Calculated properties

With HSE06, we obtain for titanium incorporated on the aluminum sublattice in wurtzite AlN (#186) (charge 0, spin 1/2, about Cs symmetry, nucleus: N with 3 Al at 1.87 to 1.90 Å and 1 Ti at 1.96 Å, 1.96 Å from the atom with the most spin) an isotropic hyperfine parameter A_iso of ¹⁴N of -2.89 MHz, an axial part b of the ¹⁴N hyperfine interaction (A∥ = a_iso + 2b) of -0.35 MHz, a ¹⁴N nuclear quadrupole coupling constant of -0.85 MHz, an EFG asymmetry parameter η of 0.28, a net unpaired spin inside the atomic Voronoi polyhedron of 0.002 electrons and a s-orbital spin population in the atom's PAW sphere of -0.001 electrons.